{"formula": "InSb3S3Te3", "sg": "Pm", "case": "constrained to the BiSb3S3Te3 lattice", "xc": "r²SCAN+D3(BJ)", "mean distance to the nearest neighbour [Å]": 2.703, "mean distance from the In site to its 6 nearest neighbours [Å]": 2.858}